DFT results

compound; space group; system; method; result
H2NiO2; P-3m1; V_O^{×} defect, 45-site supercell, all Δμ = 0 relative to the elemental phases; rev-vdW-DF2; ΔE_f 3.34 eV
ordered Sc0.6In0.4N; C2/m; O_i^{×} defect, 30-site supercell, all Δμ = 0 relative to the elemental phases; MACE-MPA-0+D3(BJ) (machine-learned potential); ΔE_f 0.79 eV
β-PbO; -; 2D sheet, N = 3 layers; PBE+D3(BJ); effective mass of electrons 0.32 m_0
KIF4; Fmmm; Te_I defect, 1-in-4 replacement; AM05; "M_tot per cell 1 Bohr magnetons; largest atomic spin magnetic moment 0.465 Bohr magnetons"